DFT results

At the PET-OMat-S (machine-learned potential) level, B3N2P (I-4m2, #119) shows a G_VRH of 206.6 GPa, an E_Hill of 487.9 GPa, an elastic constant C11 of 509.2 GPa, an elastic constant C12 of 68.99 GPa, an elastic constant C13 of 155.1 GPa and an elastic constant C33 of 529.7 GPa.

According to PET-OMat-S (machine-learned potential), Cu3NiMg2 (R-3m, #166) has a G_VRH of 44.77 GPa, an E_Hill of 116.9 GPa, an elastic constant C11 of 165.7 GPa, an elastic constant C12 of 71.01 GPa, an elastic constant C13 of 63.79 GPa and an elastic constant C33 of 172.5 GPa.

According to SevenNet-l3i5 (machine-learned potential), CuCaF6 (R-3, #148) has a G_VRH of 10.28 GPa, an E_Hill of 25.15 GPa, an elastic constant C11 of 25.38 GPa, an elastic constant C12 of 1.09 GPa, an elastic constant C13 of 14.50 GPa and an elastic constant C33 of 43.22 GPa.

According to SevenNet-l3i5 (machine-learned potential), CdZnGe2Sb4 (I-4) has a G_VRH of 10.78 GPa, an E_Hill of 29.40 GPa, an elastic constant C11 of 47.77 GPa, an elastic constant C12 of 31.87 GPa, an elastic constant C13 of 30.11 GPa and an elastic constant C33 of 45.55 GPa.

According to PET-OMat-S (machine-learned potential), MoCaSe4 (I41/a, #88) has a G_VRH of 8.69 GPa, an E_Hill of 23.88 GPa, an elastic constant C11 of 51.78 GPa, an elastic constant C12 of 27.28 GPa, an elastic constant C13 of 25.44 GPa and an elastic constant C33 of 33.41 GPa.

According to PBEsol, SnSi11 (P-4m2, #115) has a G_VRH of 55.32 GPa, an E_Hill of 137.0 GPa, an elastic constant C11 of 167.3 GPa, an elastic constant C12 of 36.27 GPa and an elastic constant C13 of 58.77 GPa.

According to PET-OMAD-S+D3(BJ) (machine-learned potential), GaHg2AgTe4 (I-42m, #121) has a G_VRH of 13.83 GPa, an E_Hill of 37.88 GPa, an elastic constant C11 of 59.78 GPa, an elastic constant C12 of 43.84 GPa, an elastic constant C13 of 42.73 GPa and an elastic constant C33 of 56.93 GPa.

According to SevenNet-0+D3(BJ) (machine-learned potential), Y2LuN3 (Imm2, #44) has a G_VRH of 40.77 GPa, an E_Hill of 110.3 GPa, a Poisson's ratio (Hill) of 0.353, a polycrystalline longitudinal sound velocity of 5.397 km/s, a vt (polycrystal) of 2.574 km/s and a θD^el of 330.4 K.

According to r2SCAN, Mn2Co (P-3m1) (remark: doubtful) has a G_VRH of 65.61 GPa, an E_Hill of 164.0 GPa, an elastic constant C11 of 231.2 GPa, an elastic constant C12 of 91.84 GPa, an elastic constant C13 of 43.21 GPa and an elastic constant C33 of 183.7 GPa.

At the PET-OMAD-S (machine-learned potential) level, Al3NP2 (Imm2, #44) shows a G_VRH of 53.12 GPa, an E_Hill of 136.5 GPa, a Poisson's ratio (Hill) of 0.284, an estimated Vickers hardness (empirical correlation) of 8.021 GPa, a polycrystalline longitudinal sound velocity of 8.171 km/s and a vt (polycrystal) of 4.484 km/s.

At the PET-OMAD-S (machine-learned potential) level, magnesium germanium nitride (R-3m, #166) shows a G_VRH of 152.6 GPa, an E_Hill of 362.1 GPa, a highest zone-center phonon frequency of the computed cell of 675.7 cm⁻¹, a Poisson's ratio (Hill) of 0.186, a polycrystalline longitudinal sound velocity of 8.497 km/s and a vt (polycrystal) of 5.275 km/s.

At the MACE-MPA-0 (machine-learned potential) level, Y6Si3Te2S (C2/m) shows a G_VRH of 40.56 GPa, an E_Hill of 100.9 GPa, a highest zone-center phonon frequency of the computed cell of 262.4 cm⁻¹, an energy relative to the composition-weighted average of Y2SiTe and Y2SiS in their P4/mmm forms of 4.149 meV per atom, a Poisson's ratio (Hill) of 0.243 and a polycrystalline longitudinal sound velocity of 4.965 km/s.